First-principles data

formula & symmetry & case & functional & work function [eV] \\
\hline
V$_{4}$MoFe (100) surface & P4/mmm & top layer half a plane of V$_{2}$Mo, then V$_{2}$Fe & DFT (r2SCAN) & 3.54 \\
HgSbAs & R3m & (10-17) surface, ending in As over Sb & r²SCAN+rVV10 & 4.69 \\
Zr2Al4C5 & R-3m & (0001) surface, ending in Al over C & DFT (r2SCAN) & 4.26 \\
In4Sb3As & P-43m & (111) surface, ending in half a plane of In over Sb3As & r²SCAN+rVV10 & 4.81 \\
Th$_{2}$Au (110) surface & I4/mcm & top layer half a plane of Th, then 2 Th & DFT (r2SCAN) & 3.08 \\
EuGe2-type calcium disilicide (01-11) surface & - & top layer Si, then Ca & DFT (r2SCAN) & 3.96 \\
Sr$_{11}$In$_{3}$Al$_{4}$ (100) surface & Fm-3m & top layer Sr$_{6}$In$_{4}$, then 4 Sr & DFT (r2SCAN) & 2.93 \\
BaGa$_{4}$ (001) surface & I4/mmm & top layer Ba, then Ga & DFT (r2SCAN) & 1.95 \\